Calculated properties

- tetragonal Sr₂TiO₄(001)/orthorhombic SiS₂(110) stack, lattice match 2: r²SCAN+rVV10 with HSE06 band edges valence band lineup (film measured from the substrate) 1.89 eV, conduction band lineup (film measured from the substrate) 1.55 eV